Calculated properties

ωB97M-V//ωB97X-D3(BJ) run on gaseous Mo(NtBu)(NH2)2, name: diamido(tert-butylimido)molybdenum (remark: a ground state's spin is unsure) finished: lowest-energy spin multiplicity = 1
HSE06 run on 1T-hafnium disulfide [P-3m1], Ge(S) defect (remark: a charge may not be stable) finished: transition level ε(1-/2-) measured from the VBM = 1.67 eV, transition level ε(1-/2-) measured down from the CBM = 0.16 eV
LC-ωPBE run on Ga3≡N• dangling bond near the SiO2/GaN(1-100) interface, 0.8 Å into the GaN from interface 1, total charge 0, reaction: N• + H2 → N-H + H (remark: one path at one site in one model; not checked against measurements) finished: initial-state energy relative to the isolated neutral dangling bond and gas-phase H2 = 0.26 eV, transition-state energy relative to the isolated neutral dangling bond and gas-phase H2 = 0.42 eV, reaction energy at infinite separation of reactants and products = -0.52 eV
r²SCAN run on m-hafnium oxide, C(O) defect, charge -2, at a 4-fold site of O, C1 symmetry, local vibrational mode: the only one (remark: may lie within the host's longitudinal optical band) finished: mode kinetic energy fraction on the defect C = 0.78
CCSD(T)//ωB97X-D3(BJ) run on the gas-phase ion-pair formation e⁻ + Mg(iPr)Cl → MgCl⁻ + iPr⁺ + e⁻ (remark: not checked against measurements) finished: thermochemical threshold E_th(0 K) = 8.07 eV
r2SCAN on r2SCAN+rVV10 geometries run on Hf in place of Nb at the 180° domain wall on (11-20) in R3c LiNbO3, the Y wall, charge -1, defect at (0, 0, 0) of the non-polar parent's rhombohedral cell, one defect per 82 Å² of wall (remark: not checked against measurements; uncorrected for its images' field, which can attract the wall) finished: defect–wall interaction energy, with attraction counted as positive = 0.094 eV, abs(E_domain 1 − E_domain 2) of the defect = 0.000 eV
RPBE on rescaled r2SCAN geometries run on TaAs [I41md], free-standing 0.69 nm thick (100) film, 4 atomic layers, 300 K, current along [010] (remark: not checked against measurements; very sensitive to the Fermi level) finished: G_ball/W = 1.56 G₀/nm, ballistic conductance normalised to cross-sectional area = 0.174 ×10¹⁵ S/m², conductance per unit cross section relative to bulk in the ballistic limit = 4.30, ratio of electrical conductivity to that of the bulk for a common constant relaxation time = 1.88
optB88-vdW//r2SCAN+rVV10 run on clean (0001) surface of ruthenium, reaction C6H15O3Si* + H2O → Si(nPr)(OMe)3 + OH* at a full inhibitor layer of trimethoxy(propyl)silane (bound by Si(nPr)(OMe)3 → SiC6H15O3* + ½ H2; 1.9 per nm²), surface cell area 1.57 nm² (remark: r2SCAN+rVV10 missed its lab check on layers' densities and losses) finished: activation energy E_a referenced to the adsorbed state = 0.97 eV, transition-state energy referenced to the reactants at infinite separation = 0.68 eV, reaction energy before product desorption, relative to the separated reactants = -0.65 eV, ΔE_r for non-interacting reactants going to non-interacting products = 0.59 eV, by-product desorption energy = 1.23 eV
PBEsol run on ZrNi2Si2 [I4/mmm], r2SCAN structure finished: mean Fermi velocity v_F = 5.34 ×10⁵ m/s
LAK on r2SCAN geometries run on amorphous oxide of Ga and Zn in the atomic ratio 1:5, O atom (bonded to 4 Zn at 1.88 to 2.06 Å), melt-quench model no. 1, without defects (remark: such values missed their lab check; a learned potential made the glass; the sign means little, as η is near 1) finished: electric quadrupole coupling constant C_Q of the O-17 nucleus = 2.19 MHz
r2SCAN+rVV10 run on P42/nmc tetragonal ZrO2:(Sc,F), Sc on 3.12% of cation sites, F on 1.56% of anion sites, cell and ions relaxed to zero stress, single Zr31ScO63F SQS cell finished: average Bader charge per Sc atom = 2.14 e, average Bader charge per Zr atom = 2.70 e, average Bader charge per O atom = -1.35 e, average Bader charge per F atom = -0.82 e
scalar-relativistic r2SCAN run on isolated Be⁰–Cd⁰ atom pair, lowest-energy electronic state found finished: highest occupied one-electron energy level at an internuclear separation of 0.4 Å = -5.28 eV, highest occupied one-electron energy level at an internuclear separation of 0.45 Å = -5.40 eV, highest occupied one-electron energy level at an internuclear separation of 0.5 Å = -5.50 eV, highest occupied one-electron energy level at an internuclear separation of 0.6 Å = -5.55 eV, highest occupied one-electron energy level at an internuclear separation of 0.7 Å = -5.06 eV, highest occupied one-electron energy level at an internuclear separation of 0.8 Å = -4.50 eV